DFT results

Task: estimate the LAK + defect scattering theory result for a Siᵢ center in PdSi (palladium monosilicide) in Pnma (with one Pd atom displaced off-site) (remark: not checked against measurements; less reliable, as a host atom has left its site).
Answer: average residual resistivity per at.% over crystal directions, dilute limit 38.9 μΩ cm per at.%